{"compound": "initially bare monoclinic HfO2(-111), then modified (O replaced by 2 F: 5.3 per nm²)", "system": "recoil ejection of HfF from the surface, kick along the outward normal to the group HfF as a whole, which has 3 Hf-O and 4 Hf-F bonds to the surface and whose Hf lies 1.86 Å below the highest atom, 1.31 nm² cell at 0 K", "method": "DFT (r2SCAN)", "mean length of its Hf-O bonds to the surface (before the kick) [Å]": 2.17, "mean length of its Hf-F bonds to the surface (before the kick) [Å]": 2.28, "Hf-F bond length within the group (before the kick) [Å]": 1.87, "net Bader (AIM) charge on the group in the pre-recoil state [e]": 2.10, "net Bader charge of the kicked hafnium atom prior to recoil [e]": 2.74, "mean Bader charge ⟨q_F⟩ of its bonding partners before the recoil [e]": -0.76}